{"formula": "Tl2HfO3 (100)", "sg": "Pnma", "xc": "r²SCAN+rVV10", "surface energy γ [J/m²]": 0.50}
{"formula": "KNiVS4 (001)", "sg": "P42/mnm", "case": "no spin", "xc": "r²SCAN+rVV10", "surface energy γ [J/m²]": 0.29}